Simulation summary

crystal, space group, system, functional, remark, result
Ga3PtV12, "Pmmm, no. 47", -, DFT (r2SCAN), -, field gradient Vzz (Pt) -3.99 ×10²¹ V/m²; field gradient's asymmetry (Pt) 0.72
Ga3InAs4, "P-43m, no. 215", H at an interstitial site, hybrid DFT (HSE06), -, transition level above valence band (+1/-1) 0.89 eV; transition level below conduction band (+1/-1) 0.11 eV
K5OBr2, "P21/m, no. 11", -, r2SCAN+rVV10, -, calculated band gap 0.38 eV
Pt3VLa2Si4, "P-4m2, no. 115", -, DFT (r2SCAN), -, quadrupole coupling size (V) 0.198 MHz; highest NQR line (V) 0.042 MHz
Pnma BaH2(001) on P-3m1 La2O3(0001), -, -, r2SCAN+rVV10 with HSE06 band edges, this method missed its lab check, conduction offset (film less substrate) -0.48 eV
Zn2Au2LaCa, "P-3m1, no. 164", 197Au Mössbauer spectrum, DFT (r2SCAN), -, quadrupole splitting (Au) 3.55 mm/s; field gradient Vzz (Au) 33.4 ×10²¹ V/m²; field gradient's asymmetry (Au) 0.00
AuCuK4Sb2, "C2/m, no. 12", -, r2SCAN+rVV10, -, field gradient Vzz (Au) -48.3 ×10²¹ V/m²; field gradient's asymmetry (Au) 0.05; quadrupole coupling size (Au) 638 MHz; highest NQR line (Au) 319 MHz
ZnZrMgSc, "P4mm, no. 99", -, DFT (r2SCAN), -, Curie temperature 60 K; mean field temperature 81 K; Curie Weiss temperature 81 K; magnon bandwidth 219 meV
AlCu2Ba2, "R-3m, no. 166", -, r2SCAN+rVV10, -, field gradient Vzz (Ba) -4.71 ×10²¹ V/m²; field gradient's asymmetry (Ba) 0.00; quadrupole coupling size (Ba) 26.9 MHz; highest NQR line (Ba) 13.4 MHz; field gradient Vzz (Cu) 6.70 ×10²¹ V/m²; field gradient's asymmetry (Cu) 0.00
"I-42d MgGeP2(001) on P-4m2 AlInP2(001) [zincblende (100)], fit 2", -, -, r2SCAN+rVV10, -, interface dipole -0.45 eV
In2CrZr6, "P-62m, no. 189", -, DFT (r2SCAN), -, mean spins by Hirshfeld partitioning (Cr) 2.73 μB
ZnTiN2, Pna21, -, DFT (r2SCAN), -, rms displacement along one axis at 0 K (Zn) 0.042 Å; rms displacement along one axis at 0 K (Ti) 0.038 Å; rms displacement along one axis at 0 K (N) 0.053 Å
AuCoCs2I6, "Fmmm, no. 69", -, r2SCAN+U+rVV10, -, field gradient Vzz (Au) -16.3 ×10²¹ V/m²; field gradient's asymmetry (Au) 0.06; quadrupole coupling size (Au) 215 MHz; highest NQR line (Au) 108 MHz
La2Ir3Ga5, Ibam, -, DFT (r2SCAN), -, field gradient's asymmetry (La) 0.03
Au3Ir2Ti3, "P-62m, no. 189", -, DFT (r2SCAN), -, quadrupole coupling size (Ir) 77.2 MHz; highest NQR line (Ir) 38.6 MHz; field gradient Vzz (Au) 19.7 ×10²¹ V/m²; field gradient's asymmetry (Au) 0.41; quadrupole coupling size (Au) 260 MHz; highest NQR line (Au) 134 MHz
MnNi2PdPt, P21/m, -, r2SCAN + spin-orbit coupling, -, magnetic anisotropy constant 1.20 MJ/m³; magnetic anisotropy energy 0.17 meV per magnetic atom; magnetic anisotropy field 2.8 T; magnetic hardness parameter 1.14; bound on the energy product 233 kJ/m³
Co14NiPt, Amm2, -, r2SCAN + spin-orbit coupling, -, "orbital moments (spins along a, Ni) 0.029 μB; orbital moments (spins along a, Pt) 0.090 μB; orbital moments (spins along c, Ni) 0.029 μB; orbital moments (spins along c, Pt) 0.093 μB"
FrFeSe2, C2/c, -, r2SCAN + spin-orbit coupling, -, magnetic anisotropy constant 0.028 MJ/m³; magnetic anisotropy energy 0.023 meV per magnetic atom
Hg3ZrS2Cl6, P-3m1, -, r2SCAN+rVV10, -, field gradient Vzz (Hg) -57.3 ×10²¹ V/m²; field gradient's asymmetry (Hg) 0.16; quadrupole coupling size (Hg) 536 MHz; highest NQR line (Hg) 269 MHz
Sr7HfB6O18, "R-3, no. 148", "Al atom occupying a Hf lattice site, optimal growth conditions for forming the defect", r2SCAN with HSE06 band edges, further charges may be stable, formation energy with Fermi level at valence band top (charge 0) 0.74 eV; formation energy with Fermi level at valence band top (charge -1) 2.44 eV
Sc2MnZn6, P-3m1, -, r2SCAN + spin-orbit coupling, -, magnetic anisotropy constant 0.022 MJ/m³; magnetic anisotropy energy 0.021 meV per magnetic atom
CuAuSe3, Pnma, 197Au Mössbauer spectrum, DFT (r2SCAN), -, quadrupole splitting (Au) 1.80 mm/s; field gradient Vzz (Au) 15.4 ×10²¹ V/m²; field gradient's asymmetry (Au) 0.78
V2Ca3O3S4, "P63, no. 173", -, hybrid DFT (HSE06), -, calculated least direct gap 1.92 eV
WMgSrBaO6, "F-43m, no. 216", T = 300 K, DFT (r2SCAN), -, lattice thermal conductivity 2.1 W/(m K); isotopically pure lattice thermal conductivity 2.2 W/(m K); lattice thermal conductivity in 100 nm grains 2.0 W/(m K); lattice thermal diffusivity 0.84 mm²/s; heat capacity weighted anharmonic linewidth percent of frequency 5.1